{"formula": "CoPdNi3", "sg": "Imm2", "xc": "PBEsol+DMFT", "computed E_g [eV]": 0.00}
{"formula": "LiCl", "case": "(110) film, about 12 Å thick", "xc": "N12-SX", "computed E_g [eV]": 5.04}
{"formula": "Ca2CdI6", "sg": "P-31m", "xc": "TASK", "computed E_g [eV]": 3.83}
{"formula": "NbPdTe2", "sg": "P21/c", "xc": "rVV10", "computed E_g [eV]": 0.00}
{"formula": "Ba8Pt3Pd2", "sg": "C2/m", "case": "(110) face, d_slab = 22.9 Å", "xc": "BEEF-vdW", "computed E_g [eV]": 0.00}
{"formula": "Ga4SnSb2Te", "sg": "Fmm2", "xc": "LDA", "computed E_g [eV]": 0.00}
{"formula": "CaPtP", "sg": "Pmc21", "case": "(110) face, d_slab = 11.5 Å", "xc": "HSE06", "computed E_g [eV]": 0.16}
{"formula": "Ti6Pb2O", "sg": "P-3m1", "case": "(10-10) face, d_slab = 10.3 Å", "xc": "r2SCAN", "computed E_g [eV]": 0.00}
{"formula": "SrLaCuSe3", "sg": "P21/m", "case": "(010) face, d_slab = 8.2 Å", "xc": "HSE06", "computed E_g [eV]": 2.52}
{"formula": "CuAgB2Se4", "sg": "I-4", "xc": "rSCAN", "computed E_g [eV]": 1.99}
{"formula": "CaIn2Ga2", "sg": "I4/mmm", "case": "(100) surface, 4.6 Å film", "xc": "HSE06", "computed E_g [eV]": 0.00}
{"formula": "SrMgZn", "case": "(001)-oriented film, thickness ≈ 8 Å, indices referred to the ordered cell, Ba substituted for the outermost Sr", "xc": "HSE06", "computed E_g [eV]": 0.00}
{"formula": "Sr2Pt3Zn6", "case": "(10-10)-oriented film, thickness ≈ 13 Å, indices referred to the ordered cell, Ag substituted for the outermost Pt", "xc": "HSE06", "computed E_g [eV]": 0.00}
{"formula": "Ta6NbCo6", "sg": "R-3m", "xc": "SCAN+rVV10", "computed E_g [eV]": 0.00}
{"formula": "MgYSc", "sg": "P4/nmm", "case": "(100) face, d_slab = 5.0 Å", "xc": "PBEsol", "computed E_g [eV]": 0.00}
{"formula": "Na2MgCl2Br2", "sg": "Cmmm", "xc": "DD-r2SCANH", "computed E_g [eV]": 7.68}
{"formula": "Co5Pt4", "case": "(110) film, about 11 Å thick ({100} on the underlying cubic axes), with Fe for the outermost Co", "xc": "PBEsol", "computed E_g [eV]": 0.00}
{"formula": "MnIr4", "sg": "I4/m", "case": "(001) face, d_slab = 3.8 Å", "xc": "r2SCAN", "remark": "not the ground state", "computed E_g [eV]": 0.00}
{"formula": "Fe5Co6Al", "case": "(001)-oriented film, ~12 Å thick ({110} of the parent cubic lattice), outermost Co replaced by Cu", "xc": "PBEsol", "computed E_g [eV]": 0.00}
{"formula": "KNaTlPO4", "sg": "I-4", "xc": "MN12-SX", "computed E_g [eV]": 4.78}
{"formula": "Y6Ga2Al", "sg": "P-62m", "case": "(10-10) face, d_slab = 13.5 Å", "xc": "LDA", "computed E_g [eV]": 0.00}
{"formula": "Hf2Pt2AlBi", "sg": "I-42d", "xc": "r2SCAN", "computed E_g [eV]": 0.98}
{"formula": "FrCuO", "sg": "Cmcm", "case": "(100) surface, 6.1 Å film", "xc": "HSE06", "computed E_g [eV]": 1.57}
{"formula": "Hg5SeTe4", "sg": "Cm", "case": "(010) face, d_slab = 9.1 Å", "xc": "HSE06", "remark": "doubtful: the cells may differ in a second way, such as a distortion that only some of them made, so their differences needn't come from the stated change", "computed E_g [eV]": 1.31}